HSE06 on r2SCAN geometries gives a Ga atom (bonded to 4 O; 3.03 Å from the defect) at an O vacancy holding one H (charge +1; as H on metal; the missing O was bonded to 2 Ga and 1 Zn; nearest metals Ga at 1.8 Å, Ga at 2.0 Å, Zn at 2.7 Å, Zn at 2.9 Å and Zn at 3.2 Å) in InGaZnO4 (amorphous, quench rate = 3 K/ps) (remark: such values missed their lab check; a learned potential made the glass) a ⁷¹Ga QCC (C_Q) of -20.7 MHz.